crystal & space group & system & functional & remark & result \\
\hline
niobium arsenide & I4_1md & free-standing 1.18 nm thick (001) film, non-symmetric slab, 8 layers of atoms, niobium-terminated upper face decorated with ordered chlorine adatoms (8.3 nm⁻²), at 300 K, current parallel to the less resistive <100> axis in the film plane & RPBE on rescaled r2SCAN geometries & not checked against measurements & ballistic conductance per unit width 7.41 G₀/nm; G_ballistic/A 0.484 ×10¹⁵ S/m²; specific ballistic conductance (G/A) divided by its bulk value 9.04; conductivity normalised by its bulk value at the same constant τ 7.36; G_bal/G_bal,clean along the same crystal direction 1.56 \\
CH3-covered Ir(111) & - & 1.03 nm² surface supercell & optB88-vdW//rev-vdW-DF2 & the surface itself rearranges; a forced packing, past saturation & average adsorption energy per adsorbate at a coverage of 12.6 nm⁻² (negative if bound) -1.23 eV \\
reaction Ru(acac)2(CO)2* + O* → Ru(CH3C(O)CHC(CH2)O)(acac)(CO)2* + OH* on Ru(10-15) & - & acac: acetylacetonate & rev-vdW-DF2 & a lower path, on which other bonds change too, may exist & carbon-hydrogen distance in the activated complex (bond being broken) 1.41 angstrom; forming H-O bond distance at the TS 1.34 angstrom; magnitude of the TS imaginary frequency with the slab atoms held fixed 1558 cm^-1; net Bader charge of the adsorbate at the transition state -2.19 e; E_ZPE(TS) − E_ZPE(IS) -0.17 eV \\
Mn at the Σ11 (332)[1-10] STGB in fcc Cu & - & with 0.83 solute atoms per square nanometre & RPBE & the same calculation in r2SCAN missed its lab check & segregation energy at the most stable site, relative to the most stable site in bulk Cu (negative = bound) -0.15 eV \\